Computed values

hydroxylated monoclinic ZrO2(-111), with 4.5 bridging OH per nm², carrying the product of O-H* + Ru(PhEt)(Et-chd) → O-Ru(PhEt)(Et-chd·H)*, reaction Ru(PhEt)(Et-chd·H)* + H2 → RuH(PhEt)* + Et-chd·H2, in-plane cell area 1.33 nm², pressure of the gas 10 Pa
functional: transition-state theory on HSE06-D3(BJ)//r²SCAN+rVV10
remark: not checked against measurements; a lower path may exist; its electronic state is in doubt; the saddle may be that of another motion; with estimated vibrations
log10 of the net rate per site in s⁻¹, ignoring competing reactions (150 °C): -9.9
log10 of the net rate per site in s⁻¹, ignoring competing reactions (250 °C): -7.0
log10 of the net rate per site in s⁻¹, ignoring competing reactions (350 °C): -5.1
log10 of the net rate per site in s⁻¹, ignoring competing reactions (450 °C): -3.7

amorphous HfO₂ with an OH density of 6.7 nm⁻², functionalized through Mo(cht)(CO)₃ → Mo(cht)(CO)₂* + CO, cht = cycloheptatriene, reaction Mo(cht)(CO)2* + H2 → MoH(CO)2(cht·H)*, in-plane cell area 1.19 nm², pressure of the gas 10 Pa
functional: transition-state theory on optB88-vdW//r²SCAN+rVV10
remark: not checked against measurements; a barrierless path may exist; a lower path may exist; one patch of a glass that a learned potential made; the precursor's own reaction is doubtful; the product can fall back, so it assumes a further step that takes 1 s; the reference surface relaxed to a lower form; the saddle may be that of another motion; the surface rearranged as it relaxed
log10 of the net rate per site in s⁻¹, ignoring competing reactions (150 °C): -15.3
log10 of the net rate per site in s⁻¹, ignoring competing reactions (250 °C): -14.4
log10 of the net rate per site in s⁻¹, ignoring competing reactions (350 °C): -13.8
log10 of the net rate per site in s⁻¹, ignoring competing reactions (450 °C): -13.4